First-principles data

Q: What does DFT (LDA) give for Rb2AuBr7 (I4/mmm)?
A: The calculated E_g (direct) is 1.235 eV.